Compound & Symmetry & Method & Result \\
\hline
Pr1 Ru1 Sn1 & Pnma & r2SCAN meta-GGA & electrons per atom (filled shells, Sn 5p) 2.6; band centre from the Fermi level (filled shells, Sn 5p) -2.69 eV \\
Bi1 Y1 Zr1 & I4/mmm & r2SCAN+rVV10 & electrons per atom (filled shells, Bi 6p) 3.7; band centre from the Fermi level (filled shells, Bi 6p) -3.20 eV \\
ThSbSe & P4/nmm & r2SCAN+rVV10 & electrons per atom (filled shells, Th 6d) 2.5; electrons per atom (filled shells, Th 5f) 0.7; band centre from the Fermi level (filled shells, Th 5f) -2.35 eV; electrons per atom (filled shells, Sb 5s) 1.6; band centre from the Fermi level (filled shells, Sb 5s) -9.97 eV; electrons per atom (filled shells, Sb 5p) 3.3 \\
As1 Cl1 Co1 O2 & P2₁/m & r2SCAN+U & electrons per atom (filled shells, Co 3d) 7.2; band centre from the valence band top (filled shells, Co 3d) -3.55 eV; electrons per atom (filled shells, As 4s) 1.5; band centre from the valence band top (filled shells, As 4s) -7.60 eV; electrons per atom (filled shells, As 4p) 1.7; band centre from the valence band top (filled shells, As 4p) -4.34 eV \\
Mo1 Pt5 Zn4 & P4/mmm & r2SCAN meta-GGA & electrons per atom (filled shells, Mo 4d) 5.2; band centre from the Fermi level (filled shells, Mo 4d) -2.97 eV; electrons per atom (filled shells, Pt 5d) 9.2; band centre from the Fermi level (filled shells, Pt 5d) -3.64 eV; electrons per atom (filled shells, Zn 3d) 10; band centre from the Fermi level (filled shells, Zn 3d) -7.45 eV \\
Hf1 N2 Se1 Th1 & P2₁/m & r2SCAN meta-GGA & electrons per atom (filled shells, Th 6d) 1.8; band centre from the valence band top (filled shells, Th 6d) -2.71 eV; electrons per atom (filled shells, Th 5f) 0.6; band centre from the valence band top (filled shells, Th 5f) -1.61 eV; electrons per atom (filled shells, Hf 5d) 2.1; band centre from the valence band top (filled shells, Hf 5d) -2.85 eV \\
TlLa(SO4)2 & R-3m & r2SCAN meta-GGA & electrons per atom (filled shells, Tl 6s) 2.0; band centre from the valence band top (filled shells, Tl 6s) -1.48 eV; electrons per atom (filled shells, Tl 6p) 0.4; band centre from the valence band top (filled shells, Tl 6p) -3.39 eV; electrons per atom (filled shells, La 5d) 1.0; band centre from the valence band top (filled shells, La 5d) -3.61 eV \\
Au1 Ca1 Sc1 Zn1 & P4mm & r2SCAN meta-GGA & electrons per atom (filled shells, Sc 3d) 2.1; band centre from the Fermi level (filled shells, Sc 3d) -1.93 eV; electrons per atom (filled shells, Au 5d) 9.7; band centre from the Fermi level (filled shells, Au 5d) -5.02 eV; electrons per atom (filled shells, Zn 3d) 10; band centre from the Fermi level (filled shells, Zn 3d) -7.25 eV \\
Bi1 Rh4 Sc3 & R3̄m & r2SCAN meta-GGA & electrons per atom (filled shells, Sc 3d) 1.8; band centre from the Fermi level (filled shells, Sc 3d) -2.67 eV; electrons per atom (filled shells, Rh 4d) 8.5; band centre from the Fermi level (filled shells, Rh 4d) -2.71 eV; electrons per atom (filled shells, Bi 6s) 1.7; band centre from the Fermi level (filled shells, Bi 6s) -12.00 eV \\
Bi2 Gd2 O7 & Fd3̄m & r2SCAN meta-GGA & electrons per atom (filled shells, Bi 6p) 1.2; band centre from the Fermi level (filled shells, Bi 6p) -5.30 eV; electrons per atom (filled shells, O 2p) 4.9; band centre from the Fermi level (filled shells, O 2p) -3.65 eV \\
F6 Na1 Sr1 Ti1 & P2₁2₁2₁ & r2SCAN+U & electrons per atom (filled shells, Ti 3d) 1.9; band centre from the valence band top (filled shells, Ti 3d) -3.65 eV; electrons per atom (filled shells, F 2p) 5.7; band centre from the valence band top (filled shells, F 2p) -5.62 eV \\
Ir1 Nb2 Ti3 & Cmmm & r2SCAN meta-GGA & electrons per atom (filled shells, Ti 3d) 2.8; band centre from the Fermi level (filled shells, Ti 3d) -1.63 eV; electrons per atom (filled shells, Nb 4d) 4.5; band centre from the Fermi level (filled shells, Nb 4d) -1.58 eV; electrons per atom (filled shells, Ir 5d) 7.9; band centre from the Fermi level (filled shells, Ir 5d) -3.42 eV \\